Computed values

Sr (Im-3m), (111) surface, 13.5 Å film / r²SCAN / mean NN distance 4.058 Å / slab thickness between the outermost nuclei 12.39 Å / shortest interatomic distance 4.048 Å
Na2LaSbS4 (P2/m) / GGA-PBEsol / volume per atom 24 Å³ per atom